First-principles data

DFT-PBE predicts that Mo₆PbSe₄S₄ (P-1) (under biaxial strain of -0.5% in the (001) plane) has an a-axis length of 6.657 angstrom, a cell length b of 6.756 angstrom, a lattice constant c of 6.828 angstrom, a volumetric mass density of 6.637 g/cm3, a mean nearest-neighbour (NN) spacing of 2.485 angstrom and a distance from lead to the closest atom in its first coordination shell of 2.884 angstrom.
DFT-PBEsol gives LaScTiBiO₆ (Pm) an a-axis length of 5.183 angstrom, a cell length b of 3.512 angstrom, a lattice constant c of 7.703 angstrom, a volumetric mass density of 6.356 g/cm3, a mean nearest-neighbour (NN) spacing of 1.995 angstrom and a β (conventional cell) of 90.19 degrees.
DFT-PBE gives RuCoPtSi₆ (Fmm2) an a-axis length of 5.461 angstrom, a cell length b of 5.467 angstrom, a lattice constant c of 17.74 angstrom, a volumetric mass density of 6.567 g/cm3 and a mean nearest-neighbour (NN) spacing of 2.383 angstrom.
DFT-PBEsol predicts that AlSb (under biaxial strain of +2% in the (111) plane) has an a-axis length of 6.229 angstrom, a volumetric mass density of 4.091 g/cm3, a mean nearest-neighbour (NN) spacing of 2.674 angstrom, a distance from antimony to the closest atom in its first coordination shell of 2.674 angstrom, a longest center-to-vertex distance in the Sb coordination polyhedron of 2.705 angstrom and an out-of-plane strain normal to (111) of -1.101 %. Experimentally, unstrained AlSb (zincblende, F-43m) has a = 6.136 Å (298 K) and a density of 4.22 g/cm³.
DFT (r2SCAN) gives TaVN₂ (P3m1) an a-axis length of 3.533 angstrom, a lattice constant c of 12.64 angstrom, a volumetric mass density of 9.474 g/cm3, a mean nearest-neighbour (NN) spacing of 2.013 angstrom, a distance from vanadium to the closest atom in its first coordination shell of 1.948 angstrom and a longest center-to-vertex distance in the V coordination polyhedron of 2.162 angstrom.
DFT-PBEsol predicts that HfTiNbN₃ (I4mm) (under uniaxial strain of +0.5% in the [110] direction) has an a-axis length of 3.104 angstrom, a lattice constant c of 13.16 angstrom, a volumetric mass density of 9.461 g/cm3, a mean nearest-neighbour (NN) spacing of 2.124 angstrom, a distance from nitrogen to the closest atom in its first coordination shell of 2.091 angstrom and a longest center-to-vertex distance in the N coordination polyhedron of 2.328 angstrom.
DFT-PBEsol predicts that cubic GeTiO₃ has an a-axis length of 3.839 angstrom, a volumetric mass density of 4.946 g/cm3 and a mean nearest-neighbour (NN) spacing of 2.078 angstrom.
DFT-PBE gives HfTaNbC3 (P3m1) an a-axis length of 3.206 angstrom, a lattice constant c of 7.843 angstrom, a volumetric mass density of 11.62 g/cm3 and a mean nearest-neighbour (NN) spacing of 2.254 angstrom.
DFT-PBEsol gives C40 WSi₂ an a-axis length of 4.578 angstrom, a lattice constant c of 6.607 angstrom, a volumetric mass density of 9.970 g/cm3 and a mean nearest-neighbour (NN) spacing of 2.563 angstrom. Measurements on WSi2 (P6222) find a = 4.614, c = 6.414 Å (CrSi2 type, hexagonal, 300 K) and a density of 10.12 g/cm³ (CrSi2 type (C40), X-ray density).
DFT-PBE gives HfZr₂VN₄ (P4mm) (under biaxial strain of +1% in the (001) plane) an a-axis length of 3.224 angstrom, a lattice constant c of 8.934 angstrom, a volumetric mass density of 8.370 g/cm3, a mean nearest-neighbour (NN) spacing of 2.174 angstrom, a distance from zirconium to the closest atom in its first coordination shell of 2.149 angstrom and a longest center-to-vertex distance in the Zr coordination polyhedron of 2.371 angstrom.
DFT-PBE predicts that Hf₂VCN₂ (Immm) (remark: doubtful) has an a-axis length of 3.192 angstrom, a cell length b of 4.390 angstrom, a lattice constant c of 9.498 angstrom, a volumetric mass density of 11.18 g/cm3, a mean nearest-neighbour (NN) spacing of 2.195 angstrom and a distance from nitrogen to the closest atom in its first coordination shell of 2.195 angstrom.
PBE+U predicts that TlCoHfF₇ (Cmcm) has an a-axis length of 6.574 angstrom, a cell length b of 10.97 angstrom and a lattice constant c of 8.269 angstrom.